Computed values

Q: What does r2SCAN meta-GGA give for a (110)-oriented surface of monoclinic Bi2Au2Ba [P21/m, #11]?
A: The E_vac − EF is 3.47 eV.

Task: estimate the r2SCAN meta-GGA result for monoclinic ZrYO3 [C2, #5].
Answer: ρ 5.48 g/cm3, decomposition energy ΔEd (compound minus competing phases) 87 meV per atom and cohesive energy of the solid 7.24 eV/atom